Simulation summary

r2SCAN run on Sr4Pd2Ag (#8) finished: plasma frequency ωp = 2.56 eV, square root of the mean-square Fermi velocity = 4.61 ×10⁵ m/s, resistivity–mean free path product (ρλ) = 37.3 ×10⁻¹⁶ Ω m², smallest intraband plasma frequency = 2.09 eV, Drude plasma energy (maximum over directions) = 2.98 eV, resistivity × MFP along the best axis = 28.8 ×10⁻¹⁶ Ω m²